First-principles data

a free-standing (001) film of 10 cation layers cut from rutile (P42/mnm) SnO2, with 1 HF taken up on each face per 23 Å² cell by r2SCAN+rVV10 (remark: not checked against measurements; sensitive to the arrangement of H) → distance between cation planes 7 and 8, counting from the side with the higher vacuum potential 1.565 Å, distance between cation planes 8 and 9, counting from the side with the higher vacuum potential 1.660 Å, distance between cation planes 9 and 10, counting from the side with the higher vacuum potential 1.488 Å